Computed values

Mg4Pd2Sn5 (P2/m), neutral Sn vacancy (site 2 of 3), 33-atom cell by AM05 → electronic DOS in a window of about ±0.4 eV centered on the Fermi energy 0.370 states/eV per atom
La2YSb2 (P4/mbm) by DFT-PBEsol → electronic DOS in a window of about ±0.4 eV centered on the Fermi energy 0.911 states/eV per atom
AlTi₄CN₂ (P6₃/mmc, hexagonal), N-site P, x_P = 25% by DFT (r2SCAN) → electronic DOS in a window of about ±0.4 eV centered on the Fermi energy 0.411 states/eV per atom
Al₄Ga₃MgSr₂ (C222, orthorhombic), Ga-site Si (5-fold site), 1 out of 9 by BLYP → electronic DOS in a window of about ±0.4 eV centered on the Fermi energy 0.288 states/eV per atom